Simulation summary

We ran HSE06 ΔSCF on r2SCAN+rVV10 geometries on an Al atom (bonded to 2 C and Cl, and to N of the surface) of intact adsorbed AlMe2Cl on AlN(10-10) with one NH2 on each surface Al atom and one H on each surface N atom (coverage 1.08 per nm²) (remark: not checked against measurements) and found that its ΔEB(Al 2p3/2) relative to gaseous Me2AlCl (reference Al bound to 2 C and Cl) is -3.14 eV.

We ran HSE06 ΔSCF on r2SCAN+rVV10 geometries on a surface Al atom (bonded to 5 O, and to S of the adsorbate; 1.5 Å below the adsorbate-free surface's top heavy atom) beside reacted EtSH (split into C2H5S (on Al) and H (on O)) on hydroxylated α-Al2O3(1-102) (4.1 terminal OH/nm², 4.1 bridging OH/nm²) (coverage 0.82 per nm²) (remark: its lab check passed, but had no case like this; other products may be lower) and found that its Al 2p3/2 chemical shift referenced to the substrate's own Al 2p3/2 line is 0.03 eV.

When an Al atom (in AlCl2; bonded to 2 Cl, and to 2 N of the surface) of the adsorbed product of the step N-H* + AlCl3 → N-AlCl2* + HCl on NH2-functionalized α-cristobalite SiO2(101) (4.9 groups/nm²) (coverage 0.61 per nm²) is calculated with r2SCAN ΔSCF on r2SCAN+rVV10 geometries (remark: not checked against measurements; one of several forms of this termination; the surface is metastable, as it has a lower form; the product may have lower forms), the ΔBE(Al 2p3/2) vs. gas-phase AlCl3 (reference Al bonded to 3 Cl) is -3.67 eV, the Al 2p3/2 CLS in the initial-state approximation, relative to Al bonded to 3 Cl in an isolated AlCl3 molecule is -2.82 eV and the Al 2p3/2 final-state shift (screening part only) vs. Al bonded to 3 Cl in AlCl3(g) is -0.85 eV.